Calculated properties

r²SCAN run on ScRhSb (space group Pnma) finished: density of states at the Fermi energy including spin-orbit interaction = 0.42 per eV per atom
r²SCAN run on LaNi2Zn4 (space group P42/mnm) finished: plasma energy = 4.39 eV, √⟨v_F²⟩ = 5.01 ×10⁵ m/s, ρ_0 × λ = 13.7 ×10⁻¹⁶ Ω m², minimum unscreened plasma frequency = 3.87 eV, maximum plasma energy ħω_p = 5.29 eV, ρλ along the most favorable axis = 9.84 ×10⁻¹⁶ Ω m²
r²SCAN run on K2RhF6 (space group P-3m1) finished: effective mass of electrons = 13.00 m_e
r2SCAN+U shifted to the HSE06 gap run on Li4CoGeO6 (space group C2) finished: energy at which direct absorption first reaches 1 per micrometre = 2.93 eV, calculated energy difference ΔE (absorption onset minus band gap) = 0.07 eV, energy at which direct absorption first reaches 10 per micrometre = 3.58 eV, direct optical absorption coefficient α at λ = 589 nm = 0.00 per μm, maximum theoretical PV efficiency for a 0.5-micrometer-thick absorber (direct absorption only) = 4.8 %